DFT results

r2SCAN+D3(BJ) run on NbMoSe4 (Pmmn) finished: unit-cell edge length a = 3.385 Å, cell length b = 12.82 Å, unit-cell parameter c = 5.861 Å, density = 6.588 g cm⁻³, mean distance to the closest neighbouring atom = 2.545 Å